Computed values

compound & system & theory & remark & result \\
\hline
Ru(0001) (clean) & band of the rock of CH3 bonded to N (mixed with the antisymmetric N-C stretch of CH3 bonded to N; the 3rd highest in wavenumber of 4 such; one mode per cell) at the reacting site after the step Ta(NMe2)5 → Ta(NMe2)4* + NMe2*, 1.0 nm² cell & DFT-PBEsol & such values missed their lab check in r2SCAN+rVV10; another conformer than in r2SCAN+rVV10; the product may have lower forms & harmonic vibrational frequency 1009 cm-1 \\
β-Si3N4(10-10) with 4.5 NH2 and 4.5 NH per nm² & loss peak (mostly the N-H stretch of NH bonded to two Si) in the infrared difference spectrum (after less before, reacting groups only, field normal to the surface, 20 cm-1 line width) of the step N-H* + HfCl4 → N-HfCl3* + HCl, 1.3 nm² cell & r2SCAN+rVV10 & such values missed their lab check in r2SCAN+rVV10; the product may have lower forms & harmonic vibrational frequency 3534 cm-1 \\
α-cristobalite SiO2(101) with 4.9 single silanols per nm² & band of the torsion of OH bonded to Si (one mode per cell) at the reacting site after the step O-H* + Hf(OiPr)4 → O-Hf(OiPr)3* + iPrOH, 1.6 nm² cell & r2SCAN+rVV10 & such values missed their lab check in r2SCAN+rVV10; the product may have lower forms & harmonic vibrational frequency 810 cm-1; harmonic frequency of the deuterated isotopologue (D replacing H) 590 cm-1 \\
otherwise hydrogen-terminated Si(110) surface & band of the Si-H stretch of SiH bonded to Ge and two Si (one mode per cell) beside the reacting site before the step Si2H6(g) → Si2H5* + H* (at two bonded surface atoms (bare Ge and bare Ge)), 1.3 nm² cell & r2SCAN+rVV10 & - & harmonic vibrational frequency 2129 cm-1; anharmonic wavenumber ν̃_anh (Morse approximation) 2048 cm-1; harmonic frequency of the deuterated isotopologue (D replacing H) 1531 cm-1 \\
hydroxylated monoclinic HfO2(-111), with 2.3 terminal OH and 2.3 bridging OH per nm² & band of the bend of OH bonded to Hf (one mode per cell) at the reacting site before the step O-H* + Si2Cl6 → O-Si(SiCl3)Cl2* + HCl (SiCl3 = trichlorosilyl), 1.3 nm² cell & DFT-PBEsol & such values missed their lab check in r2SCAN+rVV10 & harmonic vibrational frequency 689 cm-1 \\
Mo(110) (clean) & band of the rock of CH3 bonded to C (the highest in wavenumber of 3 such; one mode per cell) at the reacting site after the step AlMe2(OiPr) → AlMe(OiPr)* + Me*, 1.1 nm² cell & DFT-PBEsol & such values missed their lab check in r2SCAN+rVV10; the product may have lower forms & harmonic vibrational frequency 1138 cm-1 \\
amorphous InGaZnO4 with 6.9 OH per nm² & band of the O-H stretch of OH bonded to Ga and In (one mode per cell) at the reacting site before the step O-SiH2(NEt2)* + H2O → O-SiH2(OH)* + HNEt2 (earlier: SiH2(NEt2)2 binds at O-H and loses NEt2 as HNEt2), 1.2 nm² cell & DFT-PBEsol & such values missed their lab check in r2SCAN+rVV10; one small patch, and a learned potential made the glass & harmonic vibrational frequency 3699 cm-1 \\
α-Al2O3(0001) (hydroxylated, bridging OH: 15.3 nm⁻²) & band of the O-H stretch of hydrogen-bonded OH bonded to two Al (one mode per cell) at the reacting site after the step O-H* + O-Hf(OH)3* → (O)2Hf(OH)2* + H2O (earlier: HfCl4 binds at O-H and loses Cl as HCl, then H2O replaces the grafted group's Cl with OH, releasing HCl (three times)), 1.4 nm² cell & r2SCAN+rVV10 & such values missed their lab check in r2SCAN+rVV10; the product may have lower forms & harmonic vibrational frequency 3523 cm-1; harmonic frequency of the deuterated isotopologue (D replacing H) 2565 cm-1 \\